First-principles data

PBE0-D3(BJ)/SMD//B3LYP-D4 gives the aqueous oxidation of the Si-Si bond of Si(BH3⁻)(SiH3)(OH)-SiH3 (a cluster model of silicon with boron) by peracetic acid (3 further explicit waters, etchant at 1 mol/L, one-step oxidation) (remark: this method missed its lab check; the change with temperature is unreliable) a log10 of the Eyring rate per bond in s⁻¹ (80 °C, 1 mol/L of etchant) of -2.4. r2SCAN+rVV10 predicts that hexagonal wurtzite Al0.75Sc0.25N with a cation-site Si fraction of 8.33% and an anion-site C fraction of 8.33% (stress-free, one quasi-random Al32Sc12Si4C4N44 cell, single domain) (remark: not checked against measurements) has an elastic constant C11 of 335 GPa, an elastic constant C12 of 153 GPa, an elastic constant C13 of 128 GPa, an elastic constant C33 of 244 GPa and an elastic constant C44 of 110 GPa. r²SCAN predicts that an O atom (neighbours Ga at 1.93 Å (which has 6 O), In at 2.14 Å (6 O), In at 2.17 Å (5 O), In at 2.27 Å (6 O); 2.45 Å from the defect) at interstitial H (charge -1; as H on metal; nearest metals Zn at 1.9 Å, In at 1.9 Å, In at 2.1 Å, In at 3.2 Å and In at 3.3 Å) in amorphous oxide with a metal composition of In:Ga:Zn = 2:2:1 (remark: not checked against measurements; a learned potential made the glass; usually not the lowest form at this charge; without the cell's charged background, about 0.2 eV higher per unit of positive charge; with the core hole its sign may differ) has an initial-state O 1s binding-energy shift (relative to its element's mean in the defect-free film) of -0.32 eV and an initial-state O 1s binding-energy shift (relative to the same atom without the defect) of -0.51 eV. transition-state theory on HSE06-D3(BJ)//r2SCAN+rVV10 gives the reaction H* + H* → H2(g) (recombinative desorption) at neighbouring atoms of two dimers in one row (Si-H and C-H) on H-covered Si(001)-2×1 (2.36 nm² cell) (remark: r2SCAN+rVV10 missed its lab check on barriers) a log10 of the rate constant of crossing the barrier in s⁻¹ (400 °C) of -9.4, a log10 of the rate constant of crossing the barrier in s⁻¹ (600 °C) of -4.1, a log10 of the rate constant of crossing the barrier in s⁻¹ (800 °C) of -0.8 and a log10 of the rate constant of crossing the barrier in s⁻¹ (1000 °C) of 1.5. HSE06 on r2SCAN+rVV10 geometries predicts that a freestanding (001)-oriented tetragonal HfO2 (P42/nmc) thin film with a thickness of 6 cation layers (indexed on a 3.6 × 3.6 × 5.2 Å cell, with 2 × (O replaced by 2 F) on each face per 25 Å² cell) (remark: not checked against measurements; it may have no barrier to the lower form; only metastable; the k-mesh can miss a band edge) has an ionisation energy (mean of both faces) of 9.07 eV, an electron affinity (mean of both faces) of 3.37 eV and a calculated band gap (counting any surface states) of 5.70 eV. r²SCAN predicts that O replacing Se (OSe) in 2H-tungsten diselenide (space group P63/mmc, hexagonal) (2H polytype, at the measured lattice, charge 0, atom: Se with 3 W at 2.52 to 2.53 Å, 4.2 Å from the defect) has a Bader charge of Se (ground state) of -0.55 e and a change in the Bader charge of Se (from the perfect crystal) of 0.00 e. DD-r2SCAN predicts that W replacing Ga (WGa) in beta-gallium oxide (space group C2/m, monoclinic) (on the Ga site with 6 O neighbours at a mean 2.00 Å, net spin 0 μB at charge +3 and 1 μB at charge +2) (remark: such barriers missed their lab check, and real ones can be far lower) has a Marcus capture barrier (electron capture at charge +3) of 0.72 eV. scalar-relativistic ωB97M-V gives the B + Co system (two neutral atoms in free space) (lowest electronic state found, relative to the separate atoms) (remark: not checked against measurements) an interaction energy (0.1 Å apart) of 9644.3 eV, an interaction energy (0.125 Å apart) of 6728.8 eV, an interaction energy (0.15 Å apart) of 4909.7 eV, an interaction energy (0.2 Å apart) of 2816.0 eV, an interaction energy (0.25 Å apart) of 1729.0 eV and an interaction energy (0.3 Å apart) of 1125.1 eV.